DFT results

[r²SCAN] tetragonal GdSc2GaAl (P42nm, No. 102): maximum local moment m_max = 7.63 μB, magnetization = 1.04 T, magnitude of the spin polarisation of the Fermi-level density of states = 5 %
[r²SCAN] hexagonal GdMgGa (P-62m, No. 189): maximum local moment m_max = 7.23 μB, magnitude of the spin polarisation of the Fermi-level density of states = 20 %
[r2SCAN+U] tetragonal K2CoI3Br2 (P-4, No. 81) (remark: the magnetic order is undecided): maximum local moment m_max = 2.60 μB, magnetization = 0.10 T, energy advantage of parallel spin alignment over the best alternative arrangement = 0.0 meV per magnetic atom
[GGA-PBE] spinel Co2GeO4: maximum local moment m_max = 2.52 μB, magnetization = 0.96 T, magnitude of the spin polarisation of the Fermi-level density of states = 100 %, energy advantage of parallel spin alignment over the best alternative arrangement = 32 meV per magnetic atom [lab value: ordered moment = 3.2 μB (cubic, for Co, 4.2 K)]
[r²SCAN] quadruple perovskite Cu3CdFe4O12: maximum local moment m_max = 3.14 μB, magnetization = 0.80 T, magnitude of the spin polarisation of the Fermi-level density of states = 74 %, energy advantage of parallel spin alignment over the best alternative arrangement = 51 meV per magnetic atom
[r2SCAN+U] monoclinic Ag2FeF6 (P21, No. 4): maximum local moment m_max = 3.98 μB, magnetization = 0.35 T, magnitude of the spin polarisation of the Fermi-level density of states = 100 %, energy advantage of parallel spin alignment over the best alternative arrangement = 50 meV per magnetic atom
[GGA-PBE] orthorhombic Li6CoAl3 (Pmm2, No. 25): maximum local moment m_max = 0.62 μB, magnetization = 0.04 T, magnitude of the spin polarisation of the Fermi-level density of states = 7 %, energy advantage of parallel spin alignment over the best alternative arrangement = 0.0 meV per magnetic atom
[r2SCAN+U+rVV10] rhombohedral MnZr6I12 (R-3, No. 148): maximum local moment m_max = 0.27 μB, magnetization = 0.00 T, energy advantage of parallel spin alignment over the best alternative arrangement = -20 meV per magnetic atom
[HSE] rhombohedral K2FeIO6 (R-3m, No. 166): maximum local moment m_max = 3.97 μB, magnetization = 0.00 T
[r²SCAN] Sc3BeC (Pm-3m): maximum local moment m_max = 0.23 μB, magnetization = 0.12 T, magnitude of the spin polarisation of the Fermi-level density of states = 58 %, energy advantage of parallel spin alignment over the best alternative arrangement = 47 meV per magnetic atom
[r2SCAN+U] rhombohedral Li8Ni19O27 (R3m, No. 160) (remark: the magnetic order is undecided): maximum local moment m_max = 1.58 μB, magnetization = 0.74 T, magnitude of the spin polarisation of the Fermi-level density of states = 100 %
[r²SCAN] hexagonal Hf2Re3Fe (P63/mmc, No. 194): maximum local moment m_max = 2.68 μB, magnetization = 0.00 T, magnitude of the spin polarisation of the Fermi-level density of states = 0.0 %, energy advantage of parallel spin alignment over the best alternative arrangement = -56 meV per magnetic atom